Calculations on Al1 In1 Nb6 (Pm-3) with DFT-r2SCAN yield a volume of 18 A^3/atom.